R-niobium(V) oxide, +2% uniaxial strain along [010]; MACE-MPA-0+D3(BJ) (machine-learned potential); strain energy 3.136 meV/atom; uniaxial normal stress (compression negative) 3.443 GPa